DFT results

DFT (r2SCAN) gives Mo substituting for Nb in KNbF6 (P42/mcm) (1 in 4) a net spin moment of the cell of 1 μB and a largest spin moment on one atom of 0.530 μB.
DFT (r2SCAN) gives the neutral In vacancy (site 1 of 2) in Al3Ga2In2Sb7 (Cm, No. 8) (42-atom simulation cell) a net spin moment of the cell of 0.925 μB and a largest spin moment on one atom of 0.173 μB.
PBE+D3 gives the neutral C vacancy in wurtzite silicon carbide (36-atom simulation cell, +1.5% equibiaxial strain parallel to (0001)) (remark: doubtful) a net spin moment of the cell of 0.221 μB and a largest spin moment on one atom of 0.057 μB.
WC gives a substitutional Sb impurity at the Si site (site 2 of 2) in α-silicon nitride (substituted fraction x = 1/12) a net spin moment of the cell of 1 μB and a largest spin moment on one atom of 0.296 μB.
DFT-PBEsol predicts that a substitutional Bi impurity at the Mg site in magnesium oxide (Fm-3m, No. 225) (Bi doping level: 6.25%) (remark: doubtful: the moment doesn't fit the electron count, so bands are partly filled on this k-mesh) has a net spin moment of the cell of 0.593 μB and a largest spin moment on one atom of 0.130 μB.
DFT-PBE predicts that the neutral Al vacancy in AlGaP2 (P3m1, No. 156) (36-atom simulation cell) has a net spin moment of the cell of 1.074 μB and a largest spin moment on one atom of 0.158 μB.
DFT-PBE predicts that a substitutional N impurity at the O site (site 2 of 4) in NbO8TaY2 (C2, No. 5) (N doping level: 6.25%) has a net spin moment of the cell of 1 μB and a largest spin moment on one atom of 0.518 μB.
DFT-PBEsol gives a substitutional La impurity at the Ca site in CaClF (P63/mmc, No. 194) (substituted fraction x = 1/8) (remark: doubtful: the moment doesn't fit the electron count, so bands are partly filled on this k-mesh) a net spin moment of the cell of 0.773 μB and a largest spin moment on one atom of 0.347 μB.
PBE+U predicts that a substitutional Sb impurity at the vanadium site in HfO4V (Pmn21, No. 31) (substituted fraction x = 1/4) has a net spin moment of the cell of 4 μB and a largest spin moment on one atom of 1.530 μB.
DFT-PBE gives Al substituting for Ge in vacancy-ordered double perovskite Cs2GeCl6 (Fm-3m) (1 in 4) a net spin moment of the cell of 0.996 μB and a largest spin moment on one atom of 0.108 μB.
DFT (LDA) predicts that the neutral In vacancy (site 1 of 4) in Al3GaIn4Se12 (R3, No. 146) (40-atom simulation cell) (remark: doubtful: the moment doesn't fit the electron count, so bands are partly filled on this k-mesh) has a net spin moment of the cell of 1.283 μB and a largest spin moment on one atom of 0.200 μB.
PBE+D4 predicts that a neutral As vacancy in AlAs (I-4m2) (under -1% of biaxial strain in the (001) plane, 32-atom cell) has a net spin moment of the cell of 0.925 μB and a largest spin moment on one atom of 0.034 μB.